Comparing methods with experiment: density

CsBe4(BO3)3 (Pnma)
- calculated, r²SCAN: 3.17 g/cm³
- lab: 3.176 g/cm³ (calculated from X-ray cell, X-ray diffraction)

CoU2F10·8H2O (P21/c)
- calculated, r2SCAN+U+rVV10: 4.31 g/cm³
- lab: 4.16 g/cm³ (monoclinic)

Li4PbO4 (Cmcm)
- calculated, r²SCAN: 5.08 g/cm³
- calculated, GGA-PBE: 4.87 g/cm³
- calculated, HSE: 5.08 g/cm³
- calculated, GGA-PBEsol: 5.056 g/cm³
- lab: 4.98 g/cm³ (orthorhombic)

AuCl (I41/amd)
- calculated, r²SCAN: 7.46 g/cm³
- calculated, GGA-PBEsol: 7.804 g/cm³
- calculated, HSE: 6.7 g/cm³
- calculated, r2SCAN+rVV10: 7.95 g/cm³
- calculated, r2SCAN+D4: 7.75 g/cm³
- lab: 7.8 g/cm³ (293 K, pycnometry)